Calculated properties

1. AlZn3Pd4Sr2 [P-4m2], Al-site Tl, 1 in every 4 substituted: r²SCAN+SOC (remark: doubtful: it includes the strain energy of another functional's geometry) substitution energy 0.75 eV
2. GaIn3Pt2Ca2 [Cm], Ca-site Hf (next to 3 Ga, 7 In and 3 Pt), 1 in every 8 substituted: r2SCAN unit-cell edge length a 10.39 Å, unit cell dimension b 4.385 Å, cell parameter along the c axis 7.511 Å, ⟨d⟩ from the doped site to its 13 NNs 3.221 Å, change in cell volume per atom -1.750 %
3. C49 zirconium disilicide (100) surface, slab thickness = 5.5 Å: HSE12s density of states within about 0.2 eV of the Fermi energy 0.642 states/eV per atom
4. La8Ge5Sb [I-4], neutral La self-interstitial, supercell size: 28 atoms, reference: pure elements: PET-OMAD-S (machine-learned potential) defect formation energy 0.87 eV
5. Ta4Hf3C7 [P1], neutral C vacancy (site 1 of 7), supercell size: 42 atoms, reference: pure elements: r2SCAN defect formation energy 0.92 eV
6. TaNi7 [Fm-3m], neutral Ni vacancy (next to 12 Ni), 32-atom cell: PBEsol (remark: doubtful: the cells may be in different spin or electronic states, so their differences needn't come from the stated change) density of states within about 0.4 eV of the Fermi energy 1.183 states/eV per atom, degree of spin polarisation around EF -31.94 %, total spin magnetic moment of the cell 7.07 μB, maximum local spin moment 0.779 μB
7. Sr2ScGaO5 [Cm], Pb substituting for Ga, 1 in 4: r2SCAN unit-cell edge length a 8.301 Å, unit cell dimension b 15.41 Å, cell parameter along the c axis 5.776 Å, ⟨d⟩ from the doped site to its 4 NNs 2.195 Å, change in cell volume per atom 3.187 %
8. CdMgSSe (010) surface [Pm], slab thickness = 10.4 Å: HSE12 theoretical bandgap 3.36 eV
9. Ni3Mn [I4/mmm], neutral Ni on the Mn site, 32-atom simulation cell: r2SCAN (remark: not the ground state) density of states within about 0.4 eV of the Fermi energy 0.889 states/eV per atom, degree of spin polarisation around EF -59.19 %, total spin magnetic moment of the cell 42.31 μB, maximum local spin moment 3.641 μB
10. AlV4Se8 [F-43m], neutral Al self-interstitial, 26-atom simulation cell: PBEsol density of states within about 0.4 eV of the Fermi energy 0.508 states/eV per atom, degree of spin polarisation around EF 6.12 %, total spin magnetic moment of the cell 4.885 μB, maximum local spin moment 1.068 μB
11. ZnCu2RuY4 [R-3m], Cu-site Fe, 1 in every 8 substituted: PBEsol substitution energy 0.94 eV
12. RbVBr3, (10-10) film, about 13 Å thick, with K for the outermost Rb: HSE06 magnetic moment 0.60 Bohr magnetons per atom
13. Ni2In3 [P-3m1], Ru substituting for Ni, 1 in 12: MACE-MPA-0 (machine-learned potential) substitution energy 0.37 eV
14. Na2ZrSe3 [C2/m], (010) surface, 12.0 Å film: HSE06 theoretical direct band gap 1.829 eV
15. Ta3Zr2Si4 [P2_1/c]: r2SCAN average volume per atom 16.5 Å³ per atom
16. Al3B3As4Sb2 [P3m1], As-site S (site 2 of 4), 1 in every 12 substituted: MACE-MPA-0 (machine-learned potential) substitution energy -0.56 eV